DFT results

When the Zr5NbC6 (10-1) surface [#12] is calculated with r²SCAN, the surface energy σ is 1.62 J m⁻².

When In4Se3S [#186] is calculated with AMSET without the carriers' screening of phonons (r2SCAN's bands fitted to HSE06's, with spin-orbit coupling), the S (AMSET, p = 10¹⁹ cm⁻³, T = 600 K) is 337 μV K⁻¹ and the polar optical phonon scattering rate of holes in the pure crystal at 600 K is 112.3 per ps.

We ran isotropic Eliashberg theory in r2SCAN on Ba4Ag3Zn [#25] and found that its superconducting critical temperature Tc (isotropic Migdal–Eliashberg, r2SCAN) is 0.1 K.

We ran HSE06+D3 on CsPbI3 [#62] and found that its calculated bandgap energy is 3.18 eV.

In the lab, ZnS (sphalerite, F-43m) shows a band gap of 3.6 eV. In the lab, ZnS (α, wurtzite, P63mc) shows a density of 4.08 g/cm³. We ran HSE on 10H-ZnS [P63mc] and found that its calculated Eg^dir is 3.29 eV, its calculated density is 4.05 g/cm^3 and its decomposition energy ΔEd (compound minus competing phases) is -604 meV per atom.

We ran r²SCAN on the (10-14) surface of KSmO2 [R-3m] (remark: 4f levels left out) and found that its IP is 3.95 eV.

When FeCo4Al [#156] is calculated with r²SCAN, the calculated density is 7.77 g/cm^3, the decomposition energy ΔEd (compound minus competing phases) is 34 meV per atom, the cohesive energy Ec is 4.74 eV atom⁻¹ and the DOS at the Fermi level is 0.63 per eV per atom.

When HfTi2N3 [#71] is calculated with r2SCAN+DMFT at 600 K with no U on the anions, paramagnetic, from the conductivity under 0.5 eV, the ħω_p (DMFT, σ(ω) integrated from 0 to 0.5 eV) is 6.72 eV.

We ran derived from Eliashberg theory (on r2SCAN's linear response, with PBEsol's spin-orbit correction) on TaSiAs [#129] and found that its thermodynamic critical field μ₀H_c(T = 0 K) is 0 mT.

When TiCuIn [#194] is calculated with r2SCAN, from the optical spectrum, the Drude plasma frequency is 3.18 eV.

We ran r2SCANh on La3Ga3Al2SnO14 [#150] and found that its volume per atom is 13.1 Å3/atom.

We ran r²SCAN on the TlNbS2 (0001) surface [#187] and found that its surface energy σ is 0.14 J m⁻².

We ran HSE on SiSe2 [#122] and found that its calculated Eg^dir is 3.51 eV.

When In4SbSe3 [#139] is calculated with r2SCAN, intrinsic part, bands filled at 300 K, the r2SCAN spin Hall conductivity with spin polarization parallel to the spin current is 86 ħ/e S/cm and the intrinsic spin Hall conductivity calculated with r²SCAN is 99 ħ/e S/cm.

When CaB2O4(I) is calculated with r2SCANh, the optical dielectric constant is 2.66, the lowest optical phonon frequency at Γ is 76 cm^-1 and the maximum phonon frequency ω_max at Γ (with NAC) is 1624 cm^-1.

We ran r2SCAN+rVV10 on the (151) surface of SmSnBi [Cmcm] and found that its WF is 3.90 eV.